Computed values

Crystal  Symmetry  System  Theory  Remark  Result
rhombohedral F3Li3MoO3  R3  -  hybrid DFT (HSE06)  -  ΔEf -2.59 eV/atom
HfAuN  Pmmn  (100) surface, 9.2 Å film  DFT (r2SCAN)  -  electronic density of states near the Fermi level (within about 0.2 eV) 0.206 states/eV per atom
monoclinic Mo6TaTi2  C2/m  V_Mo⁰ defect (14-fold site), 27-site supercell, all Δμ = 0 relative to the elemental phases  DFT (r2SCAN)  -  E_form 3.68 eV
monoclinic CdPbS2Se2Sn2  C2/m  -  DFT (r2SCAN)  -  Hill-averaged shear modulus GH 22.68 GPa; VRH Young's modulus 57.29 GPa; frequency of the highest optical mode at Γ in the computed cell 219.5 cm-1; Poisson's ratio (Voigt–Reuss–Hill average) 0.263; speed of sound (longitudinal, polycrystalline) 3.350 km/s; vt (polycrystal) 1.900 km/s
In4AlP2Sb3  C2  -  PBEsol+D3  doubtful: the gap is so narrow that the bands may be inverted  hole eff. mass (directional harmonic avg.) 0.051 m_0
Sb2SnTi6  -  thin (10-10)-oriented layer, slab thickness of about 12 Å, indexed in the ordered cell, Ti atoms nearest the surface replaced with Zr  DFT-PBEsol  doubtful: the cells may be in different spin or electronic states, so their differences needn't come from the stated change  workfunction 3.79 eV
tetragonal GePdPt  I-4m2  Co_Pt defect, with 25% cobalt  N12  -  electronic density of states near the Fermi level (within about 0.4 eV) 0.394 states/eV per atom
monoclinic I6InLu  C2  two-dimensional structure, thickness of 2 layers  HSE06+D3  -  cleavage energy Ecl 0.12 J/m²